DFT results

When tetragonal SnSe2 [I-42d] (-1.5% uniaxial strain along [110]) is calculated with DFT-HSE06 (remark: without LO-TO splitting), the highest-frequency Γ mode without LO–TO splitting is 247 cm^-1.
We ran DFT (LDA) on rhombohedral TiW4 [R-3m] and found that its mean atomic volume is 15 Å^3/atom.